Calculated properties

r2SCAN predicts that Bi2MgInO6 in R3 has an elastic constant (C11) of 209 GPa, an elastic constant (C12) of 114 GPa, an elastic constant (C13) of 71.7 GPa, an elastic constant (C33) of 152 GPa, an elastic constant (C44) of 54.3 GPa and an elastic constant (C14) of 4.7 GPa.